P at the Σ5 (310)[001] symmetric tilt grain boundary in bcc W, interstitial solute, 3.15×10¹⁴ atoms/cm²; r2SCAN + Landauer transport (remark: this method missed its lab check on pure metals' clean boundaries; the solute changed the boundary's structure; may not be converged); specific resistance added to the clean boundary's: 0.040 fΩ m²; specific resistance: 1.17 fΩ m²; mean electron reflection probability: 50.5 %; Landauer conductance per area: 0.4310 ×10¹⁵ S/m²
Ag-doped Σ5 (001) twist grain boundary of fcc Ir, sitting substitutionally on Ir positions, solute excess counted as 1.35 solute atoms per nm²; LAK + Landauer transport (remark: the same calculation in r2SCAN missed its lab check on pure metals' clean boundaries; may not be converged); specific resistance added to the clean boundary's: 0.084 fΩ m²; specific resistance: 0.707 fΩ m²; mean electron reflection probability: 58.5 %; Landauer conductance per area: 0.8271 ×10¹⁵ S/m²
fcc Cu Σ9 (114)[1-10] symmetrical tilt grain boundary containing Ta, sitting substitutionally on Cu positions, solute excess counted as 3.69 solute atoms per nm²; PBEsol + Landauer transport (remark: the same calculation in r2SCAN missed its lab check on pure metals' clean boundaries; a lower structure may exist; may not be converged); specific resistance added to the clean boundary's: 0.396 fΩ m²; specific resistance: 0.514 fΩ m²; mean electron reflection probability: 36.8 %; Landauer conductance per area: 0.7168 ×10¹⁵ S/m²
NiAl (CsCl prototype) with Al replaced by Si at the Σ5 [001](210) STGB, number of solute atoms per unit GB area = 5.45 nm⁻²; r2SCAN + Landauer transport (remark: this method missed its lab check on pure metals' clean boundaries; may not be converged); specific resistance added to the clean boundary's: 0.132 fΩ m²; specific resistance: 0.949 fΩ m²; mean electron reflection probability: 49.1 %; Landauer conductance per area: 0.5174 ×10¹⁵ S/m²
interstitial O at the Σ5 (310)[001] symmetric tilt grain boundary in θ-CuAl2, number of solute atoms per unit GB area = 1.1 nm⁻²; PBEsol + Landauer transport (remark: the same calculation in r2SCAN missed its lab check on pure metals' clean boundaries; may include another fault beside the boundary; may not be converged); specific resistance added to the clean boundary's: 0.167 fΩ m²; specific resistance: 0.614 fΩ m²; mean electron reflection probability: 37.0 %; Landauer conductance per area: 0.6026 ×10¹⁵ S/m²
scandium at the (110) twist boundary (Σ3) of bcc molybdenum, sitting substitutionally on Mo positions, solute excess counted as 1.19 solute atoms per nm²; r2SCAN + Landauer transport (remark: this method missed its lab check on pure metals' clean boundaries; the solute hardly binds there; the solute's site lies off the boundary plane; the solute changed the boundary's structure; may not be converged); specific resistance added to the clean boundary's: 0.115 fΩ m²; specific resistance: 0.875 fΩ m²; mean electron reflection probability: 50.3 %; Landauer conductance per area: 0.5750 ×10¹⁵ S/m²
F at the Σ3 (112)[1-10] symmetric tilt grain boundary in fcc Al, substituting for Al, 5.12 solute atoms per nm²; PBEsol + Landauer transport (remark: the same calculation in r2SCAN missed its lab check on pure metals' clean boundaries; the solute changed the boundary's structure; may not be converged); specific resistance added to the clean boundary's: 0.383 fΩ m²; specific resistance: 0.679 fΩ m²; mean electron reflection probability: 50.4 %; Landauer conductance per area: 0.7419 ×10¹⁵ S/m²
Mg on Si sites of the (131) twin boundary in the C54 polymorph of TiSi<sub>2</sub>, coverage of 1.37 solute atoms per nm², with c the longest axis and a the shortest; PBEsol + Landauer transport (remark: the same calculation in r2SCAN missed its lab check on pure metals' clean boundaries; may not be converged); specific resistance added to the clean boundary's: -0.24 fΩ m²; specific resistance: 1.68 fΩ m²; mean electron reflection probability: 51.2 %; Landauer conductance per area: 0.3041 ×10¹⁵ S/m²
Mo replacing Ni at a (101) twin boundary in NiSi (MnP-type), number of solute atoms per unit GB area = 1.98 nm⁻²; PBEsol + Landauer transport (remark: the same calculation in r2SCAN missed its lab check on pure metals' clean boundaries; a lower structure may exist; the solute changed the boundary's structure; what a magnetic solute adds depends strongly on the functional; the functionals differ on the solute's moment; may not be converged; its magnetic state is unsure); specific resistance added to the clean boundary's: 0.5 fΩ m²; specific resistance: 2.11 fΩ m²; mean electron reflection probability: 57.1 %; Landauer conductance per area: 0.2710 ×10¹⁵ S/m²
titanium at the symmetric [1-10] tilt boundary Σ3 (112) of fcc rhodium, sitting substitutionally on Rh positions, solute excess counted as 1.41 solute atoms per nm²; PBEsol + Landauer transport (remark: the same calculation in r2SCAN missed its lab check on pure metals' clean boundaries; may not be converged); specific resistance added to the clean boundary's: 0.043 fΩ m²; specific resistance: 0.429 fΩ m²; mean electron reflection probability: 49.6 %; Landauer conductance per area: 1.157 ×10¹⁵ S/m²
Ti_Si substitutional defect at the Σ3 (112)/[1-10] symmetric tilt GB in fluorite CoSi<sub>2</sub>, number of solute atoms per unit GB area = 0.96 nm⁻²; r2SCAN + Landauer transport (remark: this method missed its lab check on pure metals' clean boundaries; may not be converged); specific resistance added to the clean boundary's: 0.15 fΩ m²; specific resistance: 1.86 fΩ m²; mean electron reflection probability: 60.2 %; Landauer conductance per area: 0.3231 ×10¹⁵ S/m²
nickel at the Σ7 twist grain boundary on the (0001) plane of hcp ruthenium, sitting substitutionally on Ru positions, solute excess counted as 0.75 solute atoms per nm²; LAK + Landauer transport (remark: the same calculation in r2SCAN missed its lab check on pure metals' clean boundaries; may not be converged); specific resistance added to the clean boundary's: -0.007 fΩ m²; specific resistance: 0.626 fΩ m²; mean electron reflection probability: 51.5 %; Landauer conductance per area: 0.8221 ×10¹⁵ S/m²
W substituting for Al at the Σ3 (111)[1-10] symmetric tilt grain boundary in CsCl-type RuAl, number of solute atoms per unit GB area = 1.62 nm⁻²; PBEsol + Landauer transport (remark: the same calculation in r2SCAN missed its lab check on pure metals' clean boundaries; the solute hardly binds there; the solute's site lies off the boundary plane; may not be converged); specific resistance added to the clean boundary's: -0.11 fΩ m²; specific resistance: 1.39 fΩ m²; mean electron reflection probability: 65.8 %; Landauer conductance per area: 0.4733 ×10¹⁵ S/m²